With optB88-vdW//rev-vdW-DF2, we obtain for the reaction Ni(dmap)2* → Ni(CH3N(CH3)CH2C(CH3)O)(dmap)* + H* on Ni/Si-terminated NiSi(111) precovered with 3.9 I per nm² (1.54 nm² cell, dmap: 1-dimethylamino-2-propoxide) (remark: the same calculation in rev-vdW-DF2 missed its lab check on clean surfaces' barriers; the saddle has no imaginary mode on a rigid slab; the clean surface was searched harder than the layer) a coverage-induced shift of the transition-state energy from its clean-surface value, both relative to the gas phase of 1.09 eV.
With rev-vdW-DF2, we obtain for the surface reaction Mo((CH₃)₃CN)2(N(CH₃)₂)2* -> Mo((CH₃)₃CN)2(N(CH₃)₂)* + N(CH₃)₂* on CO/Mo(110) at 9.1 CO per nm² (1.75 nm² cell) (remark: this method missed its lab check on clean surfaces' barriers; it binds differently on the clean surface) a coverage-induced shift of the transition-state energy from its clean-surface value, both relative to the gas phase of 2.75 eV.
Calculations on WOCl₄(ads) → WCl₄(ads) + O(ads) on WSi₂(112) (tetragonal, Si termination, H precoverage 7.2 nm⁻²) (1.24 nm² cell) with optB88-vdW//rev-vdW-DF2 (remark: the same calculation in rev-vdW-DF2 missed its lab check on clean surfaces' barriers; the layer rearranges into a higher form than its reference, and a lower one may exist; the clean surface was searched harder than the layer; DFT didn't follow the whole path; it binds differently on the clean surface) yield a coverage-induced shift of the transition-state energy from its clean-surface value, both relative to the gas phase of 1.02 eV.
With rev-vdW-DF2, we obtain for the reaction Rh(Me-amd)(CO)2* + O* → Rh(CO)2* + CH3NC(CH3)(O)NCH3* on Rh(111) precovered with 10.2 O per nm² (1.57 nm² cell, Me-amd: N,N'-dimethylacetamidinate) (remark: this method missed its lab check on clean surfaces' barriers; the barrier may be too high, as the path starts above the reactants' lowest state; DFT didn't follow the whole path; the clean surface's cell may differ in width; the clean surface's value is doubtful) a coverage-induced shift of the transition-state energy from its clean-surface value, both relative to the gas phase of 5.49 eV.